Computed values

Formula; Space group; Functional; Result
CuAu-ordered AlGaAs₂; #115; HSE06+D3; net spin moment 0.00 μB/atom
Os3IrB4; P-6m2; DFT (PBEsol); average volume per atom 10.3 A^3/atom